Computed values

HfO(SeO3) (Pnma) by r2SCAN+D4 -> bulk modulus K 71 GPa
disodium ditungstate (Cmce) by a symmetry test for piezoelectricity -> maximum electromechanical coupling coefficient k_t² 0.0 %, maximum longitudinal piezoelectric coefficient d_33 0.0 pC/N, unsigned longitudinal piezoelectric modulus d in the c direction 0.0 pC/N, maximum longitudinal piezoelectric stress coefficient 0.00 C/m², largest thin-film transverse piezoelectric coefficient e31,f 0.00 C/m², piezoelectric voltage coefficient g_33 along the direction of its maximum 0.0 mV m/N
Sb3AsO6 (P21) by HSE06 -> formation energy from the elements -1.24 eV/atom
Sr4RuO6 (R-3c) by r2SCAN -> bulk modulus K 106 GPa
NaMgCl3 (Pnma) by a fit to the RPA's screening (on r2SCAN's bands) -> range-separation parameter μ 1.29 Å⁻¹
GeSiB5 (010) surface (Cm) by r2SCAN+rVV10 -> VBM depth below vacuum 4.92 eV
BiCuO2 (P21/m) by DD-RSH-CAM with spin-orbit coupling -> calculated excess of the smallest direct bandgap over the fundamental bandgap at the DD-RSH-CAM level 0.32 eV
LiCa2Pd3 (R-3m), spin-orbit: if heavy by r2SCAN -> phonon-limited resistivity at 300 K along the most conductive direction (r2SCAN, with any spin-orbit correction) 9.99 μΩ-cm, maximum-to-minimum directional resistivity ratio from r2SCAN with any spin-orbit coupling correction 1.44, Ziman resistivity ρ_e-ph at T = 77 K (r²SCAN plus SOC correction, if any) 1.97 μΩ-cm, relative increase in electron-phonon resistivity with temperature at 300 K in r²SCAN (spin-orbit correction included, if any) 0.359 % per K, τ_Drude(300 K) 22.6 fs, unscreened plasma frequency ω_p from the r²SCAN functional 4.42 eV
Hf2Ti2N3 (C2/m) by r2SCAN -> bulk modulus K 232 GPa
HgPt2O6 (Pnnm) by PBEsol -> mean atomic volume 11.4 A^3/atom
NdCrB4 (Cmmm) by r2SCAN (remark: 4f moments left out) -> largest atom-resolved magnetic moment 1.85 μB, μ_0M 0.00 T, modulus of the electron spin polarization P(E_F) 0.00 %, energy of the lowest non-ferromagnetic order relative to the ferromagnetic state -269 meV per magnetic atom
LiSi2P3 (Cmc21) by HSE06 -> calculated E_gap 2.18 eV